Simulation summary

1. cubic platinum aluminum boride (Pt6Al2B) (space group Fm-3m): PET-MAD-S 1.6 (machine-learned potential) polycrystalline longitudinal elastic wave velocity v_l 4.128 km s⁻¹, aggregate shear-wave velocity V_S 1.647 km s⁻¹, Debye temperature Θ_D from the average sound velocity 228.1 K
2. tetragonal intermetallic CaZn2Ga4 (space group I4/mmm): hybrid DFT (HSE06) (remark: without LO-TO splitting) highest Γ-point phonon frequency 292 cm-1
3. monoclinic Mg3CdO2S2 (space group C2): SevenNet-l3i5+D3(BJ) (machine-learned potential) mean atomic volume 17 A^3/atom
4. trigonal ZrPt2S5Se (space group P3m1): r2SCAN+D3(BJ) calculated density 6.558 g/cm³, avg. NN distance r_NN 2.461 Å, cell parameter a 3.611 Å, unit-cell parameter c 16.16 Å, average of the 6 shortest interatomic distances from the Pt site 2.423 Å
5. rhombohedral CdGa4Sb4Se (space group R3m): HISS calculated min. direct gap 1.138 eV, hole effective mass (harmonic mean over directions) 0.135 m0
6. trigonal rubidium cesium zinc phosphide (RbCsZn2P2) (space group P-3m1): PET-MAD-S 1.6 (machine-learned potential) mean atomic volume 27 A^3/atom
7. orthorhombic Sc3AuGa2AlGe2 (space group Amm2): hybrid DFT (HSE06) enthalpy of formation -0.7 eV atom⁻¹
8. tetragonal intermetallic VGaRu2 (space group P4/mmm): DFT (r2SCAN) calculated density 10.04 g/cm³, avg. NN distance r_NN 2.589 Å, cell parameter a 4.195 Å, unit-cell parameter c 3.034 Å, average of the 8 shortest interatomic distances from the Ga site 2.589 Å
9. tetragonal intermetallic CdHfZn (space group I4mm): DFT (r2SCAN) ρ_0λ within the basal plane 9.547 10⁻¹⁶ Ω m², c-axis resistivity–mean free path product 24.95 10⁻¹⁶ Ω m²
10. tetragonal calcium bismuth oxide (Ca4Bi2O) (space group I4/mmm): MACE-MPA-0 (machine-learned potential) (remark: without LO-TO splitting) highest Γ-point phonon frequency 275 cm-1
11. cubic intermetallic TiIrZnAl (space group F-43m): DFT (r2SCAN) minimum optical phonon frequency ω_min at the Γ point (imaginary modes negative) 122.8 cm-1
12. tetragonal intermetallic Au2AgGa (space group P4/mmm): hybrid DFT (HSE06) calculated energy band gap 0.0 eV
13. rhombohedral intermetallic LaAuCu2 (space group R3m): SevenNet-0 (machine-learned potential) elastic modulus C44 21.06 GPa, Hill-averaged Poisson ratio 0.372, polycrystalline longitudinal elastic wave velocity v_l 3.474 km s⁻¹, aggregate shear-wave velocity V_S 1.571 km s⁻¹, Debye temperature Θ_D from the average sound velocity 193.1 K
14. LaAu4ZnIn (space group I-4m2): GAM density of electronic states g(E) within roughly 0.2 eV on either side of the Fermi level 0.473 states/eV per atom
15. rhombohedral Cs3SbS3 (space group R3m): r2SCAN+D4 mean atomic volume 37 A^3/atom
16. trigonal silver aluminium selenide (space group P3m1), uniaxial strain ε = +0.75% along [1-100]: hybrid DFT (HSE06) (remark: without LO-TO splitting) highest Γ-point phonon frequency 366 cm-1
17. trigonal Ba2CaSrTaNbO9 (space group P3m1): AM05 enthalpy of formation -3.0 eV atom⁻¹
18. tetragonal intermetallic InSn (space group P4/mmm): DFT (PBEsol) (remark: without LO-TO splitting) highest Γ-point phonon frequency 95 cm-1
19. orthorhombic intermetallic HfZrCoNi (space group Amm2), -2% equibiaxial strain in (001): DFT (r2SCAN) cell parameter a 3.978 Å, lattice parameter b 3.151 Å, unit-cell parameter c 10.04 Å, calculated density 10.22 g/cm³, avg. NN distance r_NN 2.595 Å, distance from zirconium to the closest atom in its first coordination shell 2.592 Å
20. monoclinic Ga2S2Se (space group Cc): DFT (r2SCAN) cell parameter a 11.38 Å, lattice parameter b 6.635 Å, unit-cell parameter c 7.212 Å, calculated density 4.026 g/cm³, lattice parameter β (conventional cell) 121.1 °
21. triclinic Ag4Ti2S2Te3Se (space group P1): DFT (r2SCAN) aggregate shear-wave velocity V_S 1.319 km s⁻¹, Debye temperature Θ_D from the average sound velocity 147.8 K
22. monoclinic francium gold selenide (FrAu3Se2) (space group C2/m): DFT (PBEsol) cell parameter a 10.82 Å, lattice parameter b 6.247 Å, unit-cell parameter c 5.379 Å, calculated density 8.879 g/cm³, avg. NN distance r_NN 2.660 Å, mean Se–neighbor distance (3 nearest neighbors) 2.442 Å
23. trigonal In3BN3P (space group P3m1), +2% equibiaxial strain in (11-20): r2SCAN+SOC strain energy 10.34 meV atom⁻¹, direction-averaged in-plane stress σ_ip (positive for tension) 5.530 GPa
24. monoclinic In2GaPAs2 (space group Cm): hybrid DFT (HSE06) calculated energy band gap 0.6 eV